(0 1 0)-oriented O8 Pb1 Sn3 surface [Cmmm, No. 65], 10.4 Å film; PBEsol0; CBM depth below vacuum: 6.88 eV
Br2 Cd1 Cl2 Zn1 [Cm, No. 8], 2D form, 2 layers; PBE+D3(BJ); CBM depth below vacuum: 3.90 eV
Cd2 Cl1 P1 [P3m1, No. 156], 2D form, 1 layer; PBEsol+D3 (remark: doubtful); CBM depth below vacuum: 4.17 eV
Hf1 S1 Se1 [P6<sub>3</sub>mc, No. 186], 2D form, 1 layer; vdW-DF-cx (remark: doubtful); CBM depth below vacuum: 5.68 eV